formula & space group & functional & remark & electron effective mass m* [m_e] \\
\hline
CsGaPH & P3m1 & DFT (PBEsol) & - & 0.15 \\
BaSe$_{2}$S & Cc & r2SCAN meta-GGA & doubtful: it relaxed to a cell whose proportions differ from the given one's by over 8% & 1.59 \\
TiZrHfS6 & R3 & r2SCAN+D3(BJ) & - & 0.70 \\
Cs$_{2}$SrSn$_{2}$Se$_{4}$ & C2/m & DFT (PBEsol) & - & 0.32 \\
MgCdSSe & P6$_{3}$mc & HISS & - & 0.19 \\
Rb2AgRhH6 & P-3m1 & mBEEF & - & 0.78 \\
W$_{3}$MoSO$_{7}$ & Pm & HSE06+D3(BJ) & - & 0.49 \\
RbRhSe2 & R3m & TASK & - & 0.47 \\